{"compound": "B1 SrO with 1 substitutional Be on the Sr sublattice per 16-formula-unit supercell", "system": "space group R3m, zero stress, pseudocubic axes with a ≤ b ≤ c", "method": "r2SCAN+rVV10", "remark": "not checked against measurements; includes local shifts around the defects", "mean Sr polar displacement along the a axis [Å]": 0.040, "site-averaged Sr polar displacement δb [Å]": 0.040, "polar displacement parallel to c averaged over strontium sites [Å]": 0.040, "point-charge polarization with formal ionic charges [μC cm⁻²]": 13.3}